Q: What does PBEsol on HSE06 geometries give for a C–Sn defect pair (C_O–Sn_Ga) in monoclinic gallia (charge 0, spin 1/2, on the Ga site with 6 O at a mean 2.00 Å and the O site with 3 Ga at a mean 1.87 Å, about Cs symmetry, nucleus: Sn with 1 C at 2.01 Å and 5 O at 2.05 to 2.18 Å, part of the defect, 2.01 Å from the atom with the most spin) (remark: this charge is never the stable one; the isotropic part lacks core polarization)?
A: The ¹¹⁹Sn isotropic hyperfine parameter is 650 MHz and the axial component b of the tin-119 hyperfine tensor (A∥ = A_iso + 2b) is -20.6 MHz.

Task: estimate the r2SCAN on HSE06 geometries result for a Sn–Na defect pair (Sn_Si–Na_i) in quartz (silicon dioxide) [P3_221] (charge 0, spin 1/2, about C1 symmetry, nucleus: Sn with 4 O at 1.99 to 2.05 Å, part of the defect and with the most spin) (remark: the isotropic part lacks core polarization).
Answer: ¹¹⁹Sn isotropic hyperfine parameter -15027 MHz and axial component b of the tin-119 hyperfine tensor (A∥ = A_iso + 2b) -221 MHz

Task: estimate the PBEsol on HSE06 geometries result for a Ga–Nb defect pair (Ga_Sn–Nb_Sn) in tetragonal rutile stannic oxide (charge +1, spin 1/2, about Cs symmetry, nucleus: Sn with 6 O at 2.02 to 2.21 Å, 2.21 Å from the atom with the most spin, mean of 2 alike) (remark: the isotropic part lacks core polarization).
Answer: ¹¹⁹Sn isotropic hyperfine parameter 132 MHz and axial component b of the tin-119 hyperfine tensor (A∥ = A_iso + 2b) 3.52 MHz

Q: What does hybrid DFT (HSE06) give for Sn on Hf's site next to Sn on Hf's site in monoclinic HfO2 [P21/c] (charge -1, spin 1/2, about C1 symmetry, nucleus: Sn with 6 O at 2.03 to 2.21 Å, part of the defect, 4.0 Å from the atom with the most spin) (remark: this charge is never the stable one; the isotropic part lacks core polarization)?
A: The ¹¹⁹Sn isotropic hyperfine parameter is -650 MHz and the axial component b of the tin-119 hyperfine tensor (A∥ = A_iso + 2b) is -7.07 MHz.

Q: What does r2SCAN on HSE06 geometries give for a Sn–Ni defect pair (Sn_Si–Ni_i) in diamond cubic silicon (charge +1, spin 1/2, about Cs symmetry, nucleus: Sn with 4 Si at 2.51 to 2.66 Å and 1 Ni at 2.52 Å, part of the defect, 2.52 Å from the atom with the most spin) (remark: sensitive to the k-mesh; the isotropic part lacks core polarization)?
A: The ¹¹⁹Sn isotropic hyperfine parameter is -28.5 MHz and the axial component b of the tin-119 hyperfine tensor (A∥ = A_iso + 2b) is -86.3 MHz.